| crystal | space group | case | theory | result |
|---|---|---|---|---|
| monoclinic Y2ScInN4 | Cm | - | DFT (r2SCAN) | lowest optical phonon frequency at Γ (imaginary shown as negative) 110.0 cm⁻¹; average electronic part of the relative permittivity 8.249; isotropically averaged refractive index n(λ → ∞) 2.872 |
| trigonal InAl2Sb3 | P3m1 | +1% uniaxial strain along [1-100] | DFT (PBE) | lowest optical phonon frequency at Γ (imaginary shown as negative) 36.74 cm⁻¹ |
| monoclinic La2LuScO6 | Pm | - | MACE-MPA-0 (machine-learned potential) | lowest optical phonon frequency at Γ (imaginary shown as negative) 78.35 cm⁻¹ |
| rhombohedral Mg2HfSiO6 | R3 | - | DFT (PBE) | lowest optical phonon frequency at Γ (imaginary shown as negative) 174.7 cm⁻¹ |